crystal, case, theory, remark, O 1s core-level shift (CLS) from the mean O binding energy in the pristine film [eV]
InGaZnO4 (amorphous), "O atom (neighbours Ga at 2.03 Å (which has 5 O), Zn at 2.06 Å (4 O), In at 2.09 Å (5 O), In at 2.32 Å (6 O); 2.78 Å from the defect) at an O vacancy holding one H (charge +1; as H on metal; the missing O was bonded to 1 In, 1 Ga and 2 Zn; nearest metals Ga at 1.9 Å, In at 2.3 Å, Zn at 2.6 Å, Zn at 3.1 Å and In at 3.6 Å)", LAK ΔSCF on r²SCAN geometries, "not checked against measurements; a learned potential made the glass; includes a lasting rearrangement of the glass; without the cell's charged background, about 0.2 eV higher per unit of positive charge", 0.08